ordered Hf0.5Zr0.5O2 [Pc, monoclinic], Ti_Hf-La_Hf, ordered phase of the alloy, minimum-energy defect configuration at each q; HSE06 hybrid DFT (remark: the pair may not be bound; not checked against measurements); trap level Et − Ev (-/2-): 4.03 eV; pressure derivative of the (-1/-2) level position above the valence-band maximum: 17 meV/GPa; ∂(E_CBM − ε(-1/-2))/∂P: -6 meV/GPa
reaction Ni(CH2CHCH2)(Cp)* → Ni(cyclo[CCHCHCHCH])(CH2CHCH2)* + H* on Al-terminated NiAl(100); r²SCAN+rVV10//rev-vdW-DF2 (remark: this method puts whole depositions too far uphill; an adsorbate's ring lies on the surface, and has nearly left its metal); reaction energy for separately adsorbed reactants and products: -0.69 eV
Al3Ru2 [I4/mmm, tetragonal], Re diffusion via vacancies, substitutional on the Ru site, paired with V_Ru; PBEsol on r²SCAN geometries (remark: not checked against measurements); solute–vacancy binding energy (positive = attractive): 0.27 eV
rutile tin dioxide, point defect Au_Sn, charge-state-specific ground-state geometry; r2SCAN meta-GGA (remark: the spin is unsure; the supercell may bias an open shell's anisotropy; not checked against measurements); lowest principal value of the defect elastic dipole, q = -1, Fermi energy at the valence-band maximum (expansion positive): 5.6 eV; second-largest principal value of the elastic dipole tensor Pij at q = -1 with the Fermi level at the valence band edge (positive sign for expansion): 8.0 eV; most positive principal value of the elastic dipole tensor for charge state -1, Fermi level pinned at the VBM (positive for an expansive defect): 9.2 eV
amorphous indium zinc oxide with an atomic In:Zn ratio of 1:5, O atom (bonded to 1 In and 3 Zn; 2.64 Å from the defect) at an O vacancy (charge 0; the missing O was bonded to 1 In and 3 Zn; nearest metals Zn at 1.3 Å, Zn at 1.5 Å, Zn at 2.1 Å, In at 2.6 Å and In at 3.4 Å); HSE06 on r²SCAN geometries (remark: such values missed their lab check; a learned potential made the glass; includes a lasting rearrangement of the glass); NQCC C_Q for ¹⁷O: -3.40 MHz
Ge(111) with a single hydrogen atom chemisorbed on each first-layer germanium atom, etch step (*Ge)GeF3 + HF(g) + HF(g) → *GeH + GeF4(g) + HF(g) (HF breaking the last Ge-Ge back bond, with a second HF as the proton's relay; once the site has reacted with 2 HF), simulation cell of 1.25 nm²; r²SCAN+rVV10 (remark: other bonds change too); ZPE correction to the activation energy from the adsorbed state: -0.18 eV; ZPE(TS) − ZPE(separated reactants): -0.03 eV
cubic boron nitride, V_N-Mg_B, charge -1, spin 1/2, about Cs symmetry, nucleus: N with 4 B at 1.54 to 1.59 Å, 4.12 Å from the atom with the most spin, mean of 2 alike; PBEsol on HSE06 geometries; ¹⁴N isotropic hyperfine coupling constant: 8.01 MHz; ¹⁴N dipolar HFCC A_dip (A∥ = A_iso + 2A_dip): 1.06 MHz; ¹⁴N NQCC: -0.20 MHz; Voronoi atomic spin population ρ: 0.020 electrons
amorphous 1:4:1 indium-gallium-zinc oxide, O atom (of a hydroxyl; neighbours Zn at 1.91 Å (which has 4 O), In at 2.18 Å (6 O); H at 0.973 Å; 0.97 Å from the defect) at interstitial H (charge +1; as a hydroxyl; nearest metals Zn at 2.4 Å, Ga at 2.6 Å, In at 2.7 Å, Ga at 2.9 Å and Ga at 3.3 Å), 1 eV smearing, energy calibration from the experimental ZnO peak position; r²SCAN with a full core hole (remark: not checked against measurements; a learned potential made the glass); oxygen K-edge photoabsorption cross section at peak 1 of 2: 1.26 Mb; σ_abs at O K-edge peak 2 of 2: 1.09 Mb
α-alumina [R-3c, rhombohedral], point defect Ru_i, charge 0, spin 1, about S6 symmetry, nucleus: Al with 6 O at 1.84 to 2.13 Å and 1 Ru at 2.20 Å, 2.2 Å from the atom with the most spin, mean of 2 alike; DD-PBE0 on HSE06 geometries (remark: the ground state is unsure); quadrupole coupling constant CQ(²⁷Al): -10.1 MHz; Voronoi atomic spin population ρ: -0.011 electrons
wurtzite AlN [P63mc], As on Al's site, net spin 1 μB at charge -3 and 0 μB at charge -4; DD-r²SCAN (remark: one charge is never the lowest (negative U); an unsure charge correction); trap level Et − Ev (3-/4-): 6.07 eV; trap depth Ec − Et (3-/4-): 0.57 eV
WSe2, 6 layers, stacked AbA BcB AbA CaC BcB CaC, site letters run upward through the stack, cations lowercase and anions uppercase; HSE06 on r²SCAN+rVV10 geometries (remark: not checked against measurements); zone-center VBM energy with the top-side vacuum level set to zero: -5.181 eV; proportion of the valence-band-edge state localised in layer 1 from the bottom: 9 %; proportion of the valence-band-edge state localised in layer 2 from the bottom: 38 %; proportion of the valence-band-edge state localised in layer 3 from the bottom: 35 %; proportion of the valence-band-edge state localised in layer 4 from the bottom: 14 %; proportion of the valence-band-edge state localised in layer 5 from the bottom: 3 %
4H-SiC [P63mc], S on C's site next to Si on C's site, 4H polytype, charge +2, on the C site with 4 Si at 1.89 Å, atom: Si with 4 Si at 2.13 to 2.16 Å, part of the defect; HSE06 ΔSCF on r²SCAN geometries (remark: such values missed their lab check; the frozen core may make Si's shifts 10 to 20% too large); Si 2p XPS chemical shift vs. the mean of all silicon sites in the defect-free crystal: -2.19 eV
hydroxylated hexagonal La2O3(0001) (10.0 OH nm⁻²), reaction O-H* + TiCl4 → O-TiCl3* + HCl (first ligand exchange), A = 1.20 nm² per surface cell; ωB97M-V//r²SCAN+rVV10 (remark: r2SCAN+rVV10 missed its lab check on barriers; other bonds change too; the path ends above the lowest product, and the step's own rise may be far lower; the products lie above the transition state; the saddle covers only part of the step); overall barrier height, largest energy difference between any state and a later, higher one, counting desorption: 2.14 eV
(0001)-oriented beta-Si3N4 with surface concentrations of 6.0 NH2/nm2 and 6.0 NH/nm2, reaction Ta-N-H* + BCl3 → Ta-N-BCl2* + HCl (next cycle's ligand exchange; following N-H* + TaCl5 → N-TaCl4* + HCl and then N-TaCl4* + NH3 → N-TaCl3(NH2)* + HCl and then N-TaCl3(NH2)* + NH3 → N-TaCl2(NH2)2* + HCl and then N-TaCl2(NH2)2* + NH3 → N-TaCl(NH2)3* + HCl and then N-TaCl(NH2)3* + NH3 → N-Ta(NH2)4* + HCl; the grafted Ta is bonded to one NH of the surface), in-plane supercell area of 1.50 nm²; HSE06-D3(BJ)//r²SCAN+rVV10 with a ωB97M-V cluster correction (remark: r2SCAN+rVV10 missed its lab check on barriers); reaction barrier with respect to the adsorbed initial state: 1.07 eV; E(TS) − E(separated reactants): -1.13 eV; Ea,rev from an intermediate: 0.88 eV; largest energy rise from any state to any later state along the reaction coordinate, including product desorption: 1.53 eV
amorphous gallium zinc oxide with an atomic Ga:Zn ratio of 1:1, Zn atom (bonded to 4 O; 3.73 Å from the defect) at an O vacancy with one H 2.2 Å away (charge -1; as H on metal; the missing O was bonded to 2 Ga and 2 Zn; the metals nearest to the vacant site are Ga at 1.4 Å, Ga at 1.6 Å, Zn at 2.1 Å, Zn at 2.6 Å and Zn at 2.7 Å); r2SCAN meta-GGA (remark: such values missed their lab check; a learned potential made the glass; metals trap two of the electrons); C_Q (e²qQ/h) of ⁶⁷Zn: -23.0 MHz; electric-field-gradient (EFG) asymmetry η: 0.73
α-cristobalite SiO2(101) surface with 4.9 single silanol groups/nm², reaction O-AlMeCl* + OH → O-AlCl(CH2)* + H2O (hydrogen abstraction by a radical; following O-H* + AlMe2Cl → O-AlMeCl* + CH4; the grafted Al is bonded to one O and one OH of the surface), in-plane supercell area of 1.63 nm²; HSE06-D3(BJ)//r²SCAN+rVV10 (remark: not checked against measurements; no saddle was found); largest energy rise from any state to any later state along the reaction coordinate, including product desorption: 0.37 eV
clean GaAs(110), recoil ejection of Ga from the surface, recoil of an Ga lying 0.66 Å below the topmost atom (3 Ga-As bonds to the surface) at 25° to the outward normal, random open azimuth, 1.35 nm² supercell at 0 K; r²SCAN+rVV10 on r²SCAN geometries (remark: not checked against measurements); single-point removal energy of neutral Ga with no geometry optimization: 5.96 eV
anatase cell of 16 TiO2 units in which neodymium replaces 2 of the titanium atoms and 1 oxygen atom is missing, lowest-energy arrangement found, stress-free relaxation, space group Pm, anatase axes a ≤ b, mechanically clamped single domain at 0 K; DFT-LDA (remark: the same calculation in r2SCAN+rVV10 missed its lab check; the anatase cell is partly reconstructed; a very soft mode makes the permittivity uncertain along one axis; functionals give different space groups; the cell is polar, so this may be a frozen ferroelectric's response); mean static relative permittivity: 55.4; zero-frequency relative permittivity along a: 107; zero-frequency dielectric constant for E ∥ b: 36.5; c-axis static κ: 23.0
missing In atom near the Al2O3/InP(001) interface, In-terminated on the InP side, 1.2 Å into the InP from interface 1, the upper cation-terminated (001) face of InP against Al2O3, site bonded to 2 O + 2 P; r2SCAN meta-GGA (remark: one site in one model; a metastable level in HSE06; the defect moves or rebonds away from this site; includes a wider rearrangement of the stack; not converged with the cell's size; the same calculation in HSE06 missed its lab check); defect transition level (+1/0) above EV of InP: 0.93 eV
amorphous gallium zinc oxide with an atomic Ga:Zn ratio of 5:1, Ga atom (bonded to 5 O; 3.08 Å from the defect) at interstitial H (charge -1; as H on metal; nearest metals Ga at 1.6 Å, Ga at 2.6 Å, Ga at 2.7 Å, Ga at 2.8 Å and Zn at 2.9 Å); r2SCAN meta-GGA (remark: such values missed their lab check; a learned potential made the glass; usually not the lowest form at this charge; the sign means little, as η is near 1); ⁷¹Ga NMR quadrupolar coupling parameter C_Q: 16.0 MHz; electric-field-gradient (EFG) asymmetry η: 1
wurtzite beryllium oxide [P6_3mc, hexagonal], B_Be-B_Be, charge-state-specific ground-state geometry; HSE06 hybrid DFT (remark: the pair may not be bound; its two charges lie on unlike sites or axes; not checked against measurements); trap level Et − Ev (2+/0): 6.06 eV; pressure derivative of the (+2/0) level position above the valence-band maximum: 18 meV/GPa; ∂(E_CBM − ε(+2/0))/∂P: 32 meV/GPa
vacant O site near the boundary between non-crystalline La2O3 and non-crystalline HfO2, d = 3.2 Å from interface 2 into a-HfO2, local coordination 3 × Hf, EF = EV (a-La2O3), μ ref. O2 molecule; HSE06 hybrid DFT (remark: one site in one model; not converged with the cell's size; a lower structure may be missing; not checked against measurements); formation energy, charge state +2: -0.74 eV
CH2C(C)CH2 adsorbed on the Al/Cu-terminated (001) surface of η2-CuAl, indexed with b < c < a; r²SCAN+rVV10//rev-vdW-DF2 (remark: the same calculation in rev-vdW-DF2 missed its lab check); formation energy with CH4(g) and H2(g) as reference states: 4.80 eV
gas-phase proton-transfer reaction Nb(OH)2Cl3 + H2O → Nb(OH)3Cl2 + HCl; r²SCAN-D4//ωB97X-D3(BJ) (remark: the same calculation in ωB97M-V missed its lab check on activation energies; the saddle lies below the separated products); activation enthalpy at 298 K relative to the separated reactants on the singlet surface: -5.8 kJ mol⁻¹